thermal ALD of NiSi2 on Si-terminated NiSi2(111) from Ni(CH2CHCH2)2, then Si2H6, doses: 10 Pa for 2 s then 100 Pa for 10 s, with 5 s purges; a mean-field microkinetic model on optB88-vdW//rev-vdW-DF2 (worse than guessing on published processes) (remark: this model missed its lab check; growth from the precursor alone may be false; the model has no sink for the precursor's carbon, so any that stays limits growth; saturation is unsure, as dense layers rebuild the surface; unlimited, CVD-like growth from an endless supply of gas, with solid C favoured; the amount may depend on the film's assumed reach; may be a numerical spike); net number of Ni atoms deposited per unit area per cycle at 300 °C: 65 atoms/nm²; net number of Si atoms deposited per unit area per cycle at 300 °C: 130 atoms/nm²
Ni(CO)4/purge/Si2H6/purge thermal ALD cycle for Ni2Si on δ-Ni2Si(100) (Ni-terminated, axes ordered b < a < c), doses: 10 Pa for 2 s then 100 Pa for 10 s, with 5 s purges; a mean-field microkinetic model on rev-vdW-DF2 (worse than guessing on published processes) (remark: this model missed its lab check; growth from the precursor alone may be false; the model has no sink for the precursor's carbon, so any that stays limits growth; saturation is unsure, as dense layers rebuild the surface; unlimited, CVD-like growth from an endless supply of gas, off the film's composition, with solid C favoured); net number of Ni atoms deposited per unit area per cycle at 200 °C: 57000 atoms/nm²; net number of Si atoms deposited per unit area per cycle at 200 °C: 110000 atoms/nm²; net number of Ni atoms deposited per unit area per cycle at 300 °C: 170000 atoms/nm²; net number of Si atoms deposited per unit area per cycle at 300 °C: 340000 atoms/nm²; net number of Ni atoms deposited per unit area per cycle at 400 °C: 160000 atoms/nm²; net number of Si atoms deposited per unit area per cycle at 400 °C: 310000 atoms/nm²